Task: estimate the r2SCAN result for AgMnOSe [P4/nmm, No. 129].
Answer: interband ε2 (3 eV) 6.1 and interband ε2 (5 eV) 4.8

Task: estimate the r2SCAN result for Au14ZnGa [Cmmm, No. 65].
Answer: interband ε2 (3 eV) 8.6 and interband ε2 (5 eV) 4.7